Computed values

| Formula | Case | Theory | Remark | Result |
|---|---|---|---|---|
| 3-atom Ir cluster on α-SiO2(101) (cristobalite) with a surface F density of 4.9 nm⁻² | lowest heaped or upright form | r2SCAN+rVV10 | - | smallest Ir-Ir separation within the cluster 2.35 Å; shortest distance to a surface O atom 2.14 Å; Bader charge transfer from the cluster to the support (positive when the cluster loses electrons) 0.04 e; net spin magnetization of the cluster by Hirshfeld partitioning 2.9 μB; E_adh, frozen free-cluster reference (positive = bound) 1.38 eV |
| a 6-atom Ir cluster on monolayer MoS2 | lowest flat-lying form | r2SCAN+rVV10 | - | smallest Ir-Ir separation within the cluster 2.44 Å; shortest distance to a surface S atom 2.14 Å; Bader charge transfer from the cluster to the support (positive when the cluster loses electrons) 0.27 e; net spin magnetization of the cluster by Hirshfeld partitioning 1.2 μB; E_adh, frozen free-cluster reference (positive = bound) 6.63 eV |
| 4-atom iridium cluster on the (111) surface of rhodium | lowest heaped or upright form | PBEsol | - | smallest Ir-Ir separation within the cluster 2.43 Å; shortest distance to a surface Rh atom 2.49 Å; Bader charge transfer from the cluster to the support (positive when the cluster loses electrons) -0.11 e; net spin magnetization of the cluster by Hirshfeld partitioning 0.0 μB; E_adh, frozen free-cluster reference (positive = bound) 12.29 eV |
| a 4-atom Ir cluster on β-Si3N4(10-10) with 4.5 NH2 and 4.5 NH per nm² | lowest heaped or upright form | r2SCAN+rVV10 | may include a change of the surface itself; an atom lies within the surface | smallest Ir-Ir separation within the cluster 2.42 Å; shortest distance to a surface N atom 2.12 Å; Bader charge transfer from the cluster to the support (positive when the cluster loses electrons) -0.56 e; net spin magnetization of the cluster by Hirshfeld partitioning 0.0 μB; E_adh, frozen free-cluster reference (positive = bound) 5.88 eV |
| a 6-atom Ir cluster on bare RuAl(110) | lowest flat-lying form | PBEsol | - | smallest Ir-Ir separation within the cluster 2.40 Å; shortest distance to a surface Al atom 2.45 Å; Bader charge transfer from the cluster to the support (positive when the cluster loses electrons) -2.73 e; net spin magnetization of the cluster by Hirshfeld partitioning 0.0 μB; E_adh, frozen free-cluster reference (positive = bound) 20.24 eV |
| cluster of 2 Ir atoms on the bare (010) surface of α-MoO3 | lowest flat-lying form | r2SCAN+rVV10 | - | smallest Ir-Ir separation within the cluster 2.52 Å; shortest distance to a surface O atom 1.96 Å; Bader charge transfer from the cluster to the support (positive when the cluster loses electrons) 1.09 e; net spin magnetization of the cluster by Hirshfeld partitioning 1.5 μB; E_adh, frozen free-cluster reference (positive = bound) 5.77 eV |
| Ir_5 cluster on the clean NiAl(110) surface | lowest flat-lying form | r2SCAN+rVV10 | - | smallest Ir-Ir separation within the cluster 2.53 Å; shortest distance to a surface Al atom 2.37 Å; Bader charge transfer from the cluster to the support (positive when the cluster loses electrons) -4.37 e; net spin magnetization of the cluster by Hirshfeld partitioning 2.3 μB; E_adh, frozen free-cluster reference (positive = bound) 15.36 eV |
| a 5-atom Ir cluster on bare monoclinic HfO2(-111) | lowest heaped or upright form | r2SCAN+rVV10 | - | smallest Ir-Ir separation within the cluster 2.45 Å; shortest distance to a surface O atom 2.01 Å; Bader charge transfer from the cluster to the support (positive when the cluster loses electrons) -0.06 e; net spin magnetization of the cluster by Hirshfeld partitioning 2.7 μB; E_adh, frozen free-cluster reference (positive = bound) 8.13 eV |
| Ir_5 cluster on the clean wurtzite ZnO(10-10) surface | lowest heaped or upright form | r2SCAN+rVV10 | - | smallest Ir-Ir separation within the cluster 2.34 Å; shortest distance to a surface O atom 2.00 Å; Bader charge transfer from the cluster to the support (positive when the cluster loses electrons) 0.11 e; net spin magnetization of the cluster by Hirshfeld partitioning 0.9 μB; E_adh, frozen free-cluster reference (positive = bound) 8.03 eV |
| a 4-atom Ir cluster on Co(0001) | lowest heaped or upright form | RPBE | - | smallest Ir-Ir separation within the cluster 2.48 Å; shortest distance to a surface Co atom 2.38 Å; Bader charge transfer from the cluster to the support (positive when the cluster loses electrons) -0.92 e; net spin magnetization of the cluster by Hirshfeld partitioning 2.5 μB; E_adh, frozen free-cluster reference (positive = bound) 9.81 eV |
| 3-atom iridium cluster on the (111) surface of copper | lowest heaped or upright form | r2SCAN+rVV10 | - | smallest Ir-Ir separation within the cluster 2.37 Å; shortest distance to a surface Cu atom 2.40 Å; Bader charge transfer from the cluster to the support (positive when the cluster loses electrons) -0.51 e; net spin magnetization of the cluster by Hirshfeld partitioning 2.2 μB; E_adh, frozen free-cluster reference (positive = bound) 6.42 eV |
| Ir_5/CH3–Si(111) (one CH3 on each top-layer Si atom) | lowest heaped or upright form | r2SCAN+rVV10 | - | smallest Ir-Ir separation within the cluster 2.35 Å; shortest distance to a surface H atom 1.81 Å; Bader charge transfer from the cluster to the support (positive when the cluster loses electrons) -0.07 e; net spin magnetization of the cluster by Hirshfeld partitioning 4.7 μB; E_adh, frozen free-cluster reference (positive = bound) 1.70 eV |
| Ir_6 cluster on the clean MgO(100) surface | lowest heaped or upright form | r2SCAN+rVV10 | the program warned about an electronic state | smallest Ir-Ir separation within the cluster 2.35 Å; shortest distance to a surface O atom 2.16 Å; Bader charge transfer from the cluster to the support (positive when the cluster loses electrons) -0.78 e; net spin magnetization of the cluster by Hirshfeld partitioning 0.2 μB; E_adh, frozen free-cluster reference (positive = bound) 5.28 eV |
| adsorbed Ir3 cluster on the basal plane of monolayer 1T-SnS2 | lowest form found, including any reaction with the surface | r2SCAN+rVV10 | it reacts with the surface, and a lower structure may well be missing; the program warned about an electronic state | smallest Ir-Ir separation within the cluster 2.80 Å; shortest distance to a surface S atom 2.20 Å; Bader charge transfer from the cluster to the support (positive when the cluster loses electrons) 0.15 e; net spin magnetization of the cluster by Hirshfeld partitioning 0.5 μB; E_adh, frozen free-cluster reference (positive = bound) 14.15 eV |
| a 5-atom Ir cluster on bare TiN(100) | lowest heaped or upright form | r2SCAN+rVV10 | - | smallest Ir-Ir separation within the cluster 2.58 Å; shortest distance to a surface N atom 1.96 Å; Bader charge transfer from the cluster to the support (positive when the cluster loses electrons) -1.80 e; net spin magnetization of the cluster by Hirshfeld partitioning 0.0 μB; E_adh, frozen free-cluster reference (positive = bound) 12.68 eV |
| Ir_5 cluster on the clean AlN(10-10) surface | lowest flat-lying form | r2SCAN+rVV10 | - | smallest Ir-Ir separation within the cluster 2.40 Å; shortest distance to a surface N atom 1.97 Å; Bader charge transfer from the cluster to the support (positive when the cluster loses electrons) -1.59 e; net spin magnetization of the cluster by Hirshfeld partitioning 4.6 μB; E_adh, frozen free-cluster reference (positive = bound) 12.87 eV |
| a 3-atom Ir cluster on W(110) | lowest heaped or upright form | r2SCAN+rVV10 | - | smallest Ir-Ir separation within the cluster 2.39 Å; shortest distance to a surface W atom 2.48 Å; Bader charge transfer from the cluster to the support (positive when the cluster loses electrons) -1.75 e; net spin magnetization of the cluster by Hirshfeld partitioning 0.0 μB; E_adh, frozen free-cluster reference (positive = bound) 13.39 eV |
| Ir_2 on clean W-terminated WC(0001) | lowest heaped or upright form | r2SCAN+rVV10 | - | smallest Ir-Ir separation within the cluster 2.35 Å; shortest distance to a surface W atom 2.52 Å; Bader charge transfer from the cluster to the support (positive when the cluster loses electrons) -0.88 e; net spin magnetization of the cluster by Hirshfeld partitioning 2.3 μB; E_adh, frozen free-cluster reference (positive = bound) 6.42 eV |
| 4-atom iridium nucleus on the surface of monolayer WS2 | lowest flat-lying form | r2SCAN+rVV10 | - | smallest Ir-Ir separation within the cluster 2.44 Å; shortest distance to a surface S atom 2.15 Å; Bader charge transfer from the cluster to the support (positive when the cluster loses electrons) 0.21 e; net spin magnetization of the cluster by Hirshfeld partitioning 3.6 μB; E_adh, frozen free-cluster reference (positive = bound) 4.13 eV |
| 6-atom iridium cluster on the (110) surface of tantalum | lowest heaped or upright form | r2SCAN+rVV10 | - | smallest Ir-Ir separation within the cluster 2.41 Å; shortest distance to a surface Ta atom 2.45 Å; Bader charge transfer from the cluster to the support (positive when the cluster loses electrons) -5.36 e; net spin magnetization of the cluster by Hirshfeld partitioning 0.0 μB; E_adh, frozen free-cluster reference (positive = bound) 30.80 eV |
| Ir_6 cluster on the clean RuO2(110) surface | lowest flat-lying form | PBEsol | the slab's magnetism may be an artefact | smallest Ir-Ir separation within the cluster 2.36 Å; shortest distance to a surface O atom 1.96 Å; Bader charge transfer from the cluster to the support (positive when the cluster loses electrons) 1.70 e; net spin magnetization of the cluster by Hirshfeld partitioning 0.0 μB; E_adh, frozen free-cluster reference (positive = bound) 12.13 eV |
| adsorbed Ir 2-mer on clean rutile-type TiO2(110) | lowest flat-lying form | r2SCAN+rVV10 | depends on the slab's thickness | smallest Ir-Ir separation within the cluster 2.54 Å; shortest distance to a surface O atom 1.95 Å; Bader charge transfer from the cluster to the support (positive when the cluster loses electrons) 0.43 e; net spin magnetization of the cluster by Hirshfeld partitioning 0.0 μB; E_adh, frozen free-cluster reference (positive = bound) 4.59 eV |
| a 5-atom Ir cluster on Pt(111) | lowest heaped or upright form | r2SCAN+rVV10 | the program warned about an electronic state | smallest Ir-Ir separation within the cluster 2.46 Å; shortest distance to a surface Pt atom 2.55 Å; Bader charge transfer from the cluster to the support (positive when the cluster loses electrons) 0.50 e; net spin magnetization of the cluster by Hirshfeld partitioning 1.3 μB; E_adh, frozen free-cluster reference (positive = bound) 12.34 eV |
| Ir_5 adsorbed on pristine β-Mo2N(001) | lowest flat-lying form | PBEsol | - | smallest Ir-Ir separation within the cluster 2.69 Å; shortest distance to a surface N atom 1.93 Å; Bader charge transfer from the cluster to the support (positive when the cluster loses electrons) -3.20 e; net spin magnetization of the cluster by Hirshfeld partitioning 0.0 μB; E_adh, frozen free-cluster reference (positive = bound) 26.13 eV |
| a 4-atom Ir cluster on bare GaN(10-10) | lowest flat-lying form | r2SCAN+rVV10 | the flat form isn't level | smallest Ir-Ir separation within the cluster 2.37 Å; shortest distance to a surface N atom 1.98 Å; Bader charge transfer from the cluster to the support (positive when the cluster loses electrons) -0.12 e; net spin magnetization of the cluster by Hirshfeld partitioning 3.8 μB; E_adh, frozen free-cluster reference (positive = bound) 9.52 eV |
| 2-atom iridium cluster on the (0001) surface of titanium | lowest flat-lying form | PBEsol | includes a change of the slab's own moment; the program warned about an electronic state; the slab's magnetism may be an artefact | smallest Ir-Ir separation within the cluster 2.87 Å; shortest distance to a surface Ti atom 2.31 Å; net spin magnetization of the cluster by Hirshfeld partitioning 0.0 μB; E_adh, frozen free-cluster reference (positive = bound) 15.45 eV |
| a 5-atom Ir cluster on monolayer 1T-PtSe2 | lowest flat-lying form | r2SCAN+rVV10 | - | smallest Ir-Ir separation within the cluster 2.39 Å; shortest distance to a surface Se atom 2.29 Å; Bader charge transfer from the cluster to the support (positive when the cluster loses electrons) -0.05 e; net spin magnetization of the cluster by Hirshfeld partitioning 2.9 μB; E_adh, frozen free-cluster reference (positive = bound) 5.31 eV |
| a 3-atom Ir cluster on bare tetragonal W2N(001), of the β-Mo2N type | lowest form found, including any reaction with the surface | PBEsol | it reacts with the surface, and a lower structure may well be missing; the surface is metastable, as it has a lower form | smallest Ir-Ir separation within the cluster 2.65 Å; shortest distance to a surface N atom 1.98 Å; Bader charge transfer from the cluster to the support (positive when the cluster loses electrons) -1.71 e; net spin magnetization of the cluster by Hirshfeld partitioning 0.0 μB; E_adh, frozen free-cluster reference (positive = bound) 18.29 eV |